Computed values

a-HfO₂ between platinum (111) contacts, Pt atom (bonded to 1 O at 2.03 Å and 9 Pt at 2.70 to 3.00 Å; in the electrode's outer plane) in a stack / LAK ΔSCF on r2SCAN geometries (remark: atoms' shifts narrowly missed their lab check; one small model of the interface; the stack has a lower, rebuilt form) / Pt 4f core-level shift (CLS) with respect to the mean line inside the electrode: 0.45 eV
amorphous Al2O3 between Pt(111) electrodes, Pt atom (bonded to 12 Pt at 2.71 to 2.83 Å; 4.5 Å into the electrode from the electrode's outer plane) in a stack / LAK ΔSCF on r2SCAN geometries (remark: atoms' shifts narrowly missed their lab check; one small model of the interface) / Pt 4f core-level shift (CLS) with respect to the mean line inside the electrode: 0.01 eV